First-principles data

| Compound | System | Functional | Remark | Isotropic ²⁹Si hyperfine parameter A_iso [MHz] | ²⁹Si anisotropic hyperfine parameter b (with A∥ = a + 2b) [MHz] |
|---|---|---|---|---|---|
| Si | Tc interstitial defect (Tc_i), charge -1, spin 1, about Td symmetry, nucleus: Si with 4 Si at 2.35 to 2.36 Å, 4.49 Å from the atom with the most spin, mean of 12 alike | PBEsol on HSE06 geometries | sensitive to the k-mesh; the isotropic part lacks core polarization | -10.6 | -0.24 |